DFT results

crystal	space group	system	method	N(E) within ~0.2 eV of EF [states/eV per atom]
GaAg₂AuLa₄ (112̄0)	R3̄m	7.9-Å-thick slab	HSE06	0.757
Sn₃NiPd₂La₃	P6̄2m	-	optPBE-vdW	0.315